According to r²SCAN ΔSCF, an O atom (neighbours Ga at 1.89 Å (which has 4 O), Ga at 1.93 Å (4 O), Ga at 2.07 Å (4 O); 3.15 Å from the defect) at an O vacancy (charge +2; the missing O was bonded to 2 Ga and 2 Zn; nearest metals Ga at 2.2 Å, Ga at 2.4 Å, Zn at 2.5 Å, Zn at 2.8 Å and Ga at 3.4 Å) in a-GaZnO (Ga:Zn = 5:1) (remark: not checked against measurements; a learned potential made the glass; without the cell's charged background, about 0.2 eV higher per unit of positive charge) has an O 1s core-level binding energy shift relative to the O average in the defect-free film of 0.86 eV.
At the r²SCAN ΔSCF on r²SCAN+rVV10 geometries level, an O atom (bonded to N, and to 2 Hf of the surface) of intact adsorbed N2O on clean monoclinic HfO$_{2}$(001) slab (surface coverage 0.95 nm⁻²) (remark: not checked against measurements; the surface is metastable, as it has a lower form) shows an O 1s BE shift (reference: O attached to N in N$_{2}$O vapor) of -3.72 eV, an initial-state contribution to the O 1s core-level shift relative to O bonded to N in gas-phase N$_{2}$O of -0.71 eV and a final-state component ΔE$_{final}$ of the O 1s shift from O bonded to N in N$_{2}$O gas of -3.01 eV.
At the r²SCAN ΔSCF on HSE06 geometries level, an O atom (bonded to 1 H at 0.96 Å and 2 Al at 1.76 to 1.98 Å; bonded to the added H; 1.3 Å into the amorphous Al2O3 from the interface) at interstitial H (charge +1; 0.3 Å into the amorphous Al2O3 from the interface) in a stack of Al2O3 on As-terminated In0.5Ga0.5As(001) (remark: atoms' shifts narrowly missed their lab check; one small model of the interface; the alloy is an ordered stand-in; includes a wider rearrangement of the stack) shows an O 1s CLS vs. the same atom with the defect absent of 1.81 eV.
At the PBEsol ΔSCF on HSE06 geometries level, an O atom (bonded to 4 Hf at 2.16 to 2.30 Å; 3.1 Å from the defect's centre; 5.2 Å into the monoclinic HfO2 from the interface) at interstitial H (charge +1; 5.6 Å into the monoclinic HfO2 from the interface) in a stack of monoclinic-phase (001) HfO$_{2}$ on top of a-SiO$_{2}$ (remark: atoms' shifts narrowly missed their lab check; one small model of the interface) shows an O 1s core-electron binding energy (CEBE) minus its mean inside the monoclinic HfO$_{2}$ without the defect of 0.59 eV, an O 1s binding-energy shift excluding final-state screening, referenced to the average inside monoclinic HfO$_{2}$ without the defect of 0.60 eV and a final-state contribution to the O 1s core-level shift relative to the average line inside defect-free monoclinic HfO$_{2}$ of -0.01 eV.